DFT results

[GGA-PBEsol] Rh (Fm-3m), randomly placed Sn atoms on Rh sites, 5.8 per 100 lattice sites: typical distance from Sn to the nearest Sn = 3.49 Å, typical distance from Sn to the nearest Rh = 2.67 Å, typical distance from Rh to the nearest Rh = 2.64 Å